First-principles data

TASK gives O vacancy with added S near the amorphous HfO<sub>2</sub>/amorphous In<sub>2</sub>O<sub>3</sub> interface (2.0 Å into the a-HfO<sub>2</sub> from interface 1) (remark: one site in one model; one charge is only metastable; the same calculation in HSE06 missed its lab check) a trap energy E<sub>T</sub> − E<sub>V</sub> for the +4/+3 transition, with respect to the a-In<sub>2</sub>O<sub>3</sub> valence band of 2.09 eV.